Calculated properties

Calculations on the (010) surface of LaSi5 (space group C2/m) (ending in LaSi5 over LaSi5) with r2SCAN yield a work function φ of 4.14 eV.
With r2SCAN with HSE06 band edges, we obtain for a C substitutional on N in LiSi2N3 (space group Cmc21) (8b site (0.2, 0.36, 0.13), under growth conditions most favorable to the defect) an E_form at the VBM (q = +1) of 1.39 eV, an E_form at the VBM (q = 0) of 1.83 eV and an E_form at the VBM (q = -1) of 3.93 eV.
Calculations on C5H10N7NaO2(101) surface (space group P-1) (terminated by H (out of NaH) over O (out of H2O), 2 H (out of H2O), N, CN, Na (out of NaH) and N, from the bulk band edges) with r2SCAN+rVV10 yield an ionization potential (IP) of 6.52 eV.
Calculations on a complex of a Zn substitutional on Ga and a N substitutional on O in β-gallium oxide with HSE06 (remark: N_O–Zn_Ga(+6) is lower with its parts further apart; N_O–Zn_Ga(+6) may not be converged; the host may rearrange around N_O–Zn_Ga(+4)) yield a (+6/+4) charge transition level above the VBM of 0.37 eV and a (+6/+4) charge transition level below the CBM of 3.82 eV.
With r2SCAN+U, we obtain for a neutral Ni vacancy in Ni3V2O8 (space group Cmce) (site 4a at 0 0 0, Ni-rich) an energy of formation of 5.01 eV.
Calculations on Sr5Rh14B10(010) surface (space group Fmmm) (terminated by 5 B over 10 Rh and, on the other side, terminated by Sr5Rh4 over 5 B) with r2SCAN yield an average surface energy of the two slab faces of 1.82 J m⁻² and an azimuthally averaged mean surface stress (tensile > 0) of 1.0 N/m.
Calculations on an Er substitutional on Sr in SrGa2As2O7 (space group R32) with r2SCAN with HSE06 band edges (remark: The perfect crystal gains by a distortion that a defect or a carrier set off in another calculation, so it is probably unstable at 0 K, and these numbers are for the undistorted form) yield a zero-phonon line (ZPL) for hole capture at q = 0 of 3.07 eV, a lattice reorganization energy λ (h⁺ capture, initial q = 0) of 2.15 eV, an average phonon energy ⟨ħω⟩ for hole trapping at a defect of charge 0 of 36 meV, a lower bound on the Huang–Rhys factor S for hole capture in charge state 0 of 58.9, a classical energy barrier for hole capture by multiphonon emission at charge 0 of 0.10 eV and a PL band maximum ħω_max for radiative capture of a VBM hole in charge state 0 of 0.92 eV.
Calculations on an interstitial H atom in GeSb2Te4 (GST124) (space group R3m) with r2SCAN+rVV10 with HSE06 band edges (remark: further charges may be stable) yield a (+1/-1) charge transition level above the VBM of 0.05 eV and a (+1/-1) charge transition level below the CBM of 0.35 eV.